Compound  System  Method  Remark  Fermi level position above the In<sub>0.5</sub>Ga<sub>0.5</sub>As VBM where the stable charge state changes between +1 and 0 [eV]
Ge on Ga's site near the interface of Al2O3 on cation-terminated In0.5Ga0.5As(001)  3.6 Å into the In0.5Ga0.5As from interface 1, the upper cation-terminated (001) face of In0.5Ga0.5As against Al2O3  TASK  one site in one model; one charge is only metastable; the same calculation in HSE06 missed its lab check  1.24